Simulation summary

With DFT (PBEsol), we obtain for Ga$_{In}$ in A15 Nb$_{3}$In (on 1 of 8 sublattice sites) a near-Fermi-level density of states (DOS, window half-width ≈ 0.4 eV) of 1.285 states/eV per atom.
Calculations on the (110) Hf$_{5}$Rh$_{4}$Cu surface [#123] (film 9.2 angstroms in thickness) with HISS yield a near-Fermi-level density of states (DOS, window half-width ≈ 0.2 eV) of 0.430 states/eV per atom.
Calculations on Ba$_{2}$Sr$_{2}$SnS$_{5}$ [#8] with r2SCAN meta-GGA yield a ρ of 4.097 g/cm³, a mean NN distance of 2.937 angstrom, an a of 13.80 angstrom, a unit-cell parameter b of 6.175 angstrom, a c lattice constant of 9.781 angstrom and a ∠(a, c) of the conventional cell of 134.8 °.
With MS1, we obtain for HfFePdAl [#119] a near-Fermi-level density of states (DOS, window half-width ≈ 0.4 eV) of 0.422 states/eV per atom and a maximum spin magnetic moment on a single atom of 1.392 μ_B.
With rev-vdW-DF2, we obtain for Pd$_{5}$Sn [#155] an average volume per atom of 16.1 Å³/atom.
Calculations on the (100) surface of Ru5Rh [C2/m] (9.4 Å film) with DFT (PBEsol) yield a γ$_{surf}$ of 3.40 J m-2.
Calculations on Ag2In2Se3S [Pc] with r2SCAN meta-GGA yield an E$_{form}$ of -0.54 eV atom⁻¹.
Calculations on Zr$_{5}$TeS$_{3}$ [#8] with r2SCAN meta-GGA yield an average volume per atom of 21.6 Å³/atom.